compound; symmetry; system; theory; remark; result
monoclinic HfO2; P21/c; Pb on Hf's site, charge +1, spin 1/2, about C1 symmetry, nucleus: O with 2 Hf at 2.05 to 2.16 Å and 1 Pb at 2.10 Å, 2.85 Å from the atom with the most spin; HSE06 hybrid DFT; -; "isotropic ¹⁷O hyperfine coupling a -3.17 MHz; axial ¹⁷O hyperfine coupling b (A∥ = a + 2b) -4.30 MHz; quadrupole coupling eQVzz/h of ¹⁷O -4.94 MHz; field-gradient asymmetry η 0.42; net spin on the atom (in its Voronoi cell) 0.021 electrons; net s spin on the atom (in its PAW sphere) 0.001 electrons"
m-zirconia; -; Pd substitutional on Zr (Pd_Zr), charge +2, spin 1, about C1 symmetry, nucleus: O with 3 Zr at 2.03 to 2.22 Å, 2.72 Å from the atom with the most spin; HSE06 hybrid DFT; a lower, rearranged state exists; "isotropic ¹⁷O hyperfine coupling a -5.43 MHz; axial ¹⁷O hyperfine coupling b (A∥ = a + 2b) -4.80 MHz; quadrupole coupling eQVzz/h of ¹⁷O -1.39 MHz; field-gradient asymmetry η 0.77; net spin on the atom (in its Voronoi cell) 0.058 electrons; net s spin on the atom (in its PAW sphere) 0.002 electrons"
ordered Hf0.5Zr0.5O2; No. 7; W substitutional on Hf complexed with a missing O atom (W_Hf–v_O), polar orthorhombic phase, Hf and Zr in alternate (001) planes, charge +3, spin 1/2, on the O site with 2 Hf and 2 Zr at a mean 2.19 Å, about C1 symmetry, nucleus: O with 1 W at 1.98 Å and 2 Zr at 2.08 to 2.21 Å, 1.98 Å from the atom with the most spin; HSE06 hybrid DFT; -; "isotropic ¹⁷O hyperfine coupling a -2.59 MHz; axial ¹⁷O hyperfine coupling b (A∥ = a + 2b) -8.57 MHz; net spin on the atom (in its Voronoi cell) 0.061 electrons; net p spin on the atom (in its PAW sphere) 0.027 electrons"
α-alumina; -; Hf substitutional on Al complexed with a missing O atom (Hf_Al–v_O), charge -1, spin 1, about C1 symmetry, nucleus: O with 4 Al at 1.85 to 2.08 Å, 3.24 Å from the atom with the most spin; r²SCAN on HSE06 geometries; "the ground state is unsure; in a test radical the isotropic part was over 25% off the all-electron value"; "isotropic ¹⁷O hyperfine coupling a -20.9 MHz; axial ¹⁷O hyperfine coupling b (A∥ = a + 2b) -3.09 MHz"